DFT results

Within HSE06, cubic TaRu₂Ti (Fm3̄m, no. 225) is found to have a mean density of states in a window of roughly ±0.2 eV centred on E_F of 0.525 states/eV per atom and an average v_F of 4.343 10⁵ m/s.
PdRhIn2 (Fm-3m) (on the lattice of PdNiIn2) was studied in PBEsol, where its mean density of states in a window of roughly ±0.2 eV centred on E_F equals 0.513 states/eV per atom, its average v_F equals 6.726 10⁵ m/s, its directionally averaged bare plasma frequency equals 6.689 eV and its direction-averaged ρλ equals 8.605 10⁻¹⁶ Ω m².
Within r2SCAN+SOC, orthorhombic WCoIr (Imm2, no. 44) is found to have a mean density of states in a window of roughly ±0.2 eV centred on E_F of 0.825 states/eV per atom, a highest spin moment of any atom of 1.438 μ_B and a magnitude of the largest atomic orbital magnetic moment of 0.117 μ_B.
Within rMS-RPBEl, FeMg2 (Cmcm) is found to have a mean density of states in a window of roughly ±0.2 eV centred on E_F of 0.490 states/eV per atom, a spin polarization P close to the Fermi level of -35.18 % and a highest spin moment of any atom of 2.649 μ_B.
tetragonal IrPt₄ (I4/m, no. 87) (-2% uniaxial deformation along [110]) was studied in r²SCAN, where its mean density of states in a window of roughly ±0.2 eV centred on E_F equals 1.438 states/eV per atom, its E_strain equals 4.769 meV atom⁻¹ and its uniaxial tensile stress (negative in compression) equals -5.224 GPa.
tetragonal ZrTaSi (I4/mmm, no. 139) (sheared by +4.5% between the [001] and [100] axes) was studied in PBEsol, where its mean density of states in a window of roughly ±0.2 eV centred on E_F equals 0.503 states/eV per atom, its E_strain equals 9.737 meV atom⁻¹ and its shear stress equals 3.902 GPa.
Within optB88-vdW+SOC, tetragonal WPtRh (P4/nmm, no. 129) (constrained to the WPtCu lattice) is found to have a mean density of states in a window of roughly ±0.2 eV centred on E_F of 1.155 states/eV per atom.
AuCuIn4 (P4/mmm) (+0.5% biaxial strain in the (110) plane) was studied in r²SCAN, where its mean density of states in a window of roughly ±0.2 eV centred on E_F equals 0.326 states/eV per atom, its E_strain equals 0.283 meV atom⁻¹ and its ⟨σ_∥⟩ (tension positive) equals 0.502 GPa.
A15 Fe (Pm-3n) (+2.4% biaxial strain in the (001) plane, other dimensions held) was studied in mTASK, where its mean density of states in a window of roughly ±0.2 eV centred on E_F equals 0.667 states/eV per atom, its spin polarization P close to the Fermi level equals -62.84 % and its highest spin moment of any atom equals 3.004 μ_B. In the lab, unstrained Fe (γ (fcc), Fm-3m) shows an ordered moment of 0.7 μB (for Fe, approximate, metastable γ-Fe at low temperature).
Within SCAN, MgIr3 (Imm2) (at 3 GPa) is found to have a mean density of states in a window of roughly ±0.2 eV centred on E_F of 0.398 states/eV per atom and an average v_F of 6.109 10⁵ m/s.
Within WC, cubic TiAgZn₂ (Fm3̄m, no. 225) is found to have a mean density of states in a window of roughly ±0.2 eV centred on E_F of 0.635 states/eV per atom and an average v_F of 3.280 10⁵ m/s.
orthorhombic ZrB (Cmcm, no. 63) was studied in revTPSS, where its mean density of states in a window of roughly ±0.2 eV centred on E_F equals 0.733 states/eV per atom and its average v_F equals 3.574 10⁵ m/s.
Within PBEsol, tetragonal Sb₄AlNAs₄ (I4̄, no. 82) (+0.5% uniaxial deformation along [110]) is found to have a mean density of states in a window of roughly ±0.2 eV centred on E_F of 0.199 states/eV per atom, an E_strain of 0.050 meV atom⁻¹ and a uniaxial tensile stress (negative in compression) of 0.160 GPa.
orthorhombic VRu₂ (Immm, no. 71) (biaxially strained by -1.6% in the (100) plane) was studied in rev-vdW-DF2, where its mean density of states in a window of roughly ±0.2 eV centred on E_F equals 1.382 states/eV per atom and its average v_F equals 3.391 10⁵ m/s.
Within PBEsol, InGa3AsSb3 (Cm) (at 6 GPa) is found to have a mean density of states in a window of roughly ±0.2 eV centred on E_F of 0.355 states/eV per atom.
Within rVV10, trigonal Zr₃S₄Te₂ (P3̄m1, no. 164) (3 GPa) is found to have a mean density of states in a window of roughly ±0.2 eV centred on E_F of 0.282 states/eV per atom.
monoclinic Ti₂Ni₃ (C2/m, no. 12) was studied in HSEsol (remark: doubtful: it relaxed to a cell whose proportions differ from the given one's by over 8%), where its mean density of states in a window of roughly ±0.2 eV centred on E_F equals 0.412 states/eV per atom.
tetragonal Hf₂N (I4₁/amd, no. 141) was studied in LDA, where its mean density of states in a window of roughly ±0.2 eV centred on E_F equals 0.429 states/eV per atom.
Within PBEsol+SOC, SrPd2Al3 (P6/mmm) is found to have a mean density of states in a window of roughly ±0.2 eV centred on E_F of 0.603 states/eV per atom.
Within PBEsol, orthorhombic Hf₂ZrIn₃ (Cmmm, no. 65) is found to have a mean density of states in a window of roughly ±0.2 eV centred on E_F of 0.640 states/eV per atom, a polycrystalline shear modulus in the Voigt-Reuss-Hill approximation of 56.63 GPa, a Young's modulus (Voigt–Reuss–Hill average) of 144.5 GPa, a Voigt-Reuss-Hill Poisson ratio ν_VRH of 0.276, a longitudinal acoustic velocity (polycrystalline average) of 4.178 km s⁻¹ and a shear sound speed (polycrystalline) of 2.326 km s⁻¹.
YMnF6 (Fm-3m) was studied in LDA, where its mean density of states in a window of roughly ±0.2 eV centred on E_F equals 0.482 states/eV per atom, its spin polarization P close to the Fermi level equals 100 % and its highest spin moment of any atom equals 3.568 μ_B.
Within LDA, TiCu (Pmma) is found to have a mean density of states in a window of roughly ±0.2 eV centred on E_F of 1.153 states/eV per atom, an average v_F of 2.663 10⁵ m/s and a highest spin moment of any atom of 0.009 μ_B.
Within HSE06, orthorhombic Ti₄AgAl₃ (Pmmm, no. 47) is found to have a mean density of states in a window of roughly ±0.2 eV centred on E_F of 0.661 states/eV per atom.
Within SOGGA, tetragonal MgLa₂N₂ (I4/mmm, no. 139) is found to have a mean density of states in a window of roughly ±0.2 eV centred on E_F of 0.369 states/eV per atom.
Within optB88-vdW, cubic ScCuIn (F4̄3m, no. 216) (constrained to the ScZnIn lattice) is found to have a mean density of states in a window of roughly ±0.2 eV centred on E_F of 1.238 states/eV per atom and an average v_F of 2.610 10⁵ m/s.
Within r2SCAN+rVV10, V2Co3Ni (Cmmm) (at 10 GPa) is found to have a mean density of states in a window of roughly ±0.2 eV centred on E_F of 1.066 states/eV per atom.
hexagonal ScZrAg₄Ga₂ (P6̄m2, no. 187) was studied in r2SCAN+SOC, where its mean density of states in a window of roughly ±0.2 eV centred on E_F equals 0.294 states/eV per atom.
Within optB88-vdW, tetragonal SrZn₂CdGa (I4mm, no. 107) is found to have a mean density of states in a window of roughly ±0.2 eV centred on E_F of 0.455 states/eV per atom.
Within LDA, orthorhombic NbAu₂ (Cmcm, no. 63) is found to have a mean density of states in a window of roughly ±0.2 eV centred on E_F of 0.574 states/eV per atom.
Hf4ZrCu (P4/mmm) was studied in vdW-DF2, where its mean density of states in a window of roughly ±0.2 eV centred on E_F equals 1.165 states/eV per atom.
InZr6Al (P4/mmm) was studied in HSE06, where its mean density of states in a window of roughly ±0.2 eV centred on E_F equals 0.570 states/eV per atom, its polycrystalline shear modulus in the Voigt-Reuss-Hill approximation equals 60.04 GPa, its Young's modulus (Voigt–Reuss–Hill average) equals 150.5 GPa, its stiffness matrix element C11 equals 156.0 GPa, its stiffness matrix element C12 equals 73.91 GPa and its stiffness matrix element C13 equals 74.93 GPa.
eta-AuSn₄ (Ccce, no. 68) (-1.6% uniaxial deformation along [001]) was studied in r²SCAN, where its mean density of states in a window of roughly ±0.2 eV centred on E_F equals 0.414 states/eV per atom, its E_strain equals 1.663 meV atom⁻¹ and its uniaxial tensile stress (negative in compression) equals -1.112 GPa.